Compound; Space group; Case; Theory; Remark; Result
a-InGaZnO₄ (cooling rate 270 K/ps); -; O atom (bonded to 1 In, 1 Ga and 2 Zn at 1.86 to 2.44 Å), defect-free, quenched sample 7; HSE06 on r²SCAN geometries; "such values missed their lab check; a learned potential made the glass; the sign means little, as η is near 1"; oxygen-17 quadrupolar coupling C_Q 2.99 MHz
SiHMe3 adsorbed on amorphous SiO2 with 4.1 Si-CH3 per nm²; -; coverage 0.69 per nm², intact; ωB97M-V//r²SCAN+rVV10; "not checked against measurements; one small patch, and a learned potential made the glass"; adsorption energy E_ads (negative = exothermic) -0.52 eV
HfZrO₄; Pc; substitutional copper on the hafnium site (CuHf), polar orthorhombic phase, Hf and Zr in alternate (001) planes, charge -2, spin 1/2, about C1 symmetry, nucleus: Zr with 7 O at 2.02 to 2.37 Å, 3.62 Å from the atom with the most spin; DD-PBE0 on HSE06 geometries; "hardly checked against measurements for such a metal; the isotropic part lacks core polarization"; ⁹¹Zr dipolar hyperfine term T (A∥ = a_iso + 2T) -0.35 MHz
surface-hydroxylated m-HfO₂(1̄11) (2.3 OH_t and 2.3 OH_br per nm²); -; "surface Hf atom (bonded to 6 O, and to Cl of the adsorbate; 1.6 Å below the adsorbate-free surface's top heavy atom; one of 3 alike) beside reacted SiCl4 (split into Cl3Si (on Hf and O) and Cl (on Hf)), coverage 0.76 per nm²"; r²SCAN+rVV10; other products may be lower; "length of the shortest hafnium–oxygen bond 1.98 Å; max. Hf-O bond distance 2.35 Å; hafnium–chlorine bond distance to the adsorbate 2.70 Å"